Crystal  Symmetry  Case  Method  Result
anatase TiO₂  No. 141  argon interstitial  DD-RSH-CAM  nearest-neighbour Ar–O distance, charge state 0 2.35 Å
wurtzite ZnO  -  argon interstitial  DD-RSH-CAM  nearest-neighbour Ar–O distance, charge state +1 2.12 Å; nearest-neighbour Ar–Zn distance, charge state 0 2.24 Å